DFT results

Calculations on Pt substituting for Ge (Pt_{Ge}) in quartz-type germanium dioxide with DD-RSH-CAM (remark: spin-orbit coupling matters here, and is left out; less sure for a partly filled d or f shell; the host's gap may be too wide) yield a (4−/2−) thermodynamic transition level above the valence band edge of 7.93 eV and a (4−/2−) thermodynamic transition level below the conduction band edge of 0.45 eV.

With DD-PBE0 on HSE06 geometries, we obtain for the Ga-Ga pair (Ga_{In}–Ga_{In}) in bixbyite indium oxide (charge +1, spin 1/2, on the In site with 6 O at a mean 2.18 Å and the In site with 6 O at a mean 2.19 Å, about C1 symmetry, nucleus: In with 6 O at 2.12 to 2.31 Å, 2.31 Å from the atom with the most spin) a ¹¹⁵In nuclear quadrupole coupling constant of 172 MHz and a net spin within the atom's Voronoi cell of -0.005 electrons.

Calculations on a Si dangling bond (backed by one Ge, one O and one Si) near the interface of HfO2/SiO2 on Si0.75Ge0.25(001) strained to Si (0.6 Å into the Si0.75Ge0.25 from interface 1, the upper (001) face of Si0.75Ge0.25 against SiO2, total charge 0, reaction: Si-H + H2S → Si-SH + H2) with DFT-HSE06 (remark: one path at one site in one model; the molecule starts bonded to another atom; an end point may not be fully relaxed; the reactants have a lower arrangement; not checked against measurements) yield a forward reaction barrier of 3.52 eV.

Calculations on the surface reaction SiH3Cl* → SiH3* + Cl* on the silicon-terminated (111) face of C54-phase TiSi2 at an initial CH3CH(CH3)O coverage of 4.4 per nm² (1.36 nm² cell) with RPBE//rev-vdW-DF2 (remark: the layer has a lower arrangement that the search missed; the saddle has no imaginary mode on a rigid slab; the surface itself rearranges; counts from the reactant's rearranged layer; the top may be too high, as its layer is in a higher form than the reactant's; the search may have missed a lower arrangement of the layer; further bonds break past the saddle) yield an ETS relative to the gas-phase reactant of 1.68 eV and a coverage-induced shift of the transition-state energy from its clean-surface value, both relative to the gas phase of 1.05 eV.

With r2SCAN+rVV10, we obtain for initially bare NiAl(110), after adsorbing 4.3 N per nm² (0.92 nm² cell) (remark: a rebuilt layer, which a real surface needn't reach) a number of broken back bonds per cell of 28.

Calculations on the aqueous oxidation of the Si-Si bond of SiF3-SiF3 (a cluster model of silicon) by H2O2 (3 further explicit waters, etchant at 1 mol/L, multistep oxidation) with LC-ωPBE-D3(BJ)/SMD//B3LYP-D4 (remark: this method missed its lab check; in ωB97M-V/SMD it lies below a neighboring minimum, so is no barrier from that side) yield a Gibbs free energy of the first transition state (Si-O bond formation) relative to the separated reactants at 25 °C of 9.4 kJ mol⁻¹, a Gibbs energy of the second transition state relative to the separated reactants (25 °C) of 10.3 kJ/mol and a ΔG‡(TS4) vs. separated reactants, Si-O forms, H transfer, 25 °C of -10.7 kJ mol⁻¹.

With optB88-vdW//rev-vdW-DF2, we obtain for RhCl(CO)2 adsorbed on Rh(211) precovered with 7.5 CO per nm² (1.07 nm² cell) (remark: the same calculation in rev-vdW-DF2 missed its lab check on clean surfaces; an adsorbed state may be short-lived; it may split as it lands) a ΔE_ads relative to the clean surface (positive = weaker adsorption) of 0.97 eV.

With DFT-PBEsol, we obtain for the band of the O-H stretch of hydrogen-bonded OH bonded to Al and Si (one mode per cell) at the reacting site after the step O-SiMe3* + AlCl3 → O-AlCl2* + SiMe3Cl (earlier: SiMe3(NMe2) binds at O-H and loses NMe2 as HNMe2) on α-cristobalite SiO2(101) with 4.9 single silanols per nm² (1.6 nm² cell) (remark: not checked against measurements; the product may have lower forms; rough, from few k-points) an in-plane IR intensity per cell (x + y) of 1700 km/mol.

Calculations on C diffusion along the Σ19 (116)[1-10] symmetric tilt grain boundary in bcc Mo with RPBE (remark: the same calculation in r2SCAN missed its lab check) yield an energy of the segregated solute minus that at its most stable site in bulk Mo of -2.24 eV.

Calculations on the H-Y pair (H_{i}–Y_{Hf}) in monoclinic hafnium oxide (charge +1, spin 1/2, about C1 symmetry, nucleus: O with 2 Hf at 2.14 to 2.17 Å and 1 Y at 2.39 Å, with the most spin) with DFT-HSE06 yield a principal component of A(¹⁷O) with the smallest absolute value of 75.3 MHz, a ¹⁷O A-tensor eigenvalue of intermediate magnitude of 75.8 MHz, a principal component of A(¹⁷O) with the largest absolute value of -282 MHz and a core-polarisation term of the isotropic ¹⁷O HFCC of 101 MHz.

With HSE06 on r2SCAN geometries, we obtain for a Zn atom (bonded to 4 O at 1.92 to 2.03 Å) in Ga-Zn-O in the amorphous phase (Ga:Zn at. ratio 1:2) (defect-free, quenched sample 3) (remark: such values missed their lab check; a learned potential made the glass) a ⁶⁷Zn quadrupole coupling constant (C_Q) of 20.7 MHz.

With LDA on r2SCAN+rVV10 geometries, we obtain for FE Hf0.5Zr0.5O2(111) (Pca2_1) between (111)-oriented rhodium plates with no voltage across them (6 cation planes thick, ordered alloy, fcc Rh strained to fit the film, abrupt single-domain model, polarization counted from cubic fluorite, with 1/2 F added for each outermost cation at its top interface, polarized away from the top interface) (remark: not checked against measurements) an n-type Schottky barrier shift at the top interface with respect to the stoichiometric case of 0.05 eV.